First-principles data

r2SCAN predicts that PtCaSiO5 (Pbam) has a calculated density of 6.53 g/cm3, an energy relative to competing phases of 102 meV atom⁻¹ and a cohesive energy of 5.51 eV/atom.
r2SCAN+rVV10 gives CaMgCl4 (I41/a) a shear modulus G of 10 GPa and a tensile modulus of 29 GPa.
r2SCAN gives PdNi (C2/m) a magnetic moment of 0.6 μB/atom.
PBEsol predicts that AuMnO2 (C2/m) has a magnetic moment of 0.0 μB/atom.
RPBE gives the (010) surface of Co2AlB2 (Cmmm) an E_ads(H) from RPBE of -0.13 eV, an E_ads(N) from RPBE of -0.62 eV and a difference in energy of adsorption (H minus N) at the GGA-RPBE level of 0.49 eV.
r2SCAN+rVV10 gives a (010) slab of ReCsO4 (Pbcn) a valence band maximum below the vacuum level of 7.5 eV.
r2SCAN predicts that ZnEr3N (Pnma) has an average volume per atom of 20 Å^3/atom.
G0W0 from r2SCAN (with r2SCAN's spin-orbit coupling added) predicts that Cd3MgTe4 (I-42m) has a calculated minimum direct band gap (G0W0+SOC) of 2.09 eV and a calculated G0W0+SOC direct–fundamental gap difference of 0.00 eV.
r2SCAN predicts that Au2Ta2N (P-3m1) has a magnetic moment of 0.0 μB/atom.
r2SCAN predicts that Nb2Nd4Na2K2O13 (C2/c) has a surface oxygen vacancy formation energy of 5.36 eV.
r2SCAN+rVV10 predicts that Y3Ba2Te6 (C2/m) has a ΔHf of -1.8 eV/atom.
r2SCAN gives Sr7Ru12O40 (C2/m) a calculated bandgap energy of 0.5 eV.